Calculations on 4H-BaRuO3 [P63/mmc] with r2SCAN yield a density of 6.97 g/cm3, an energy relative to the most stable decomposition products of -29 meV per atom, a crystal binding energy relative to isolated atoms of 5.42 eV atom⁻¹ and an electronic DOS g(EF) of 0.33 per eV per atom.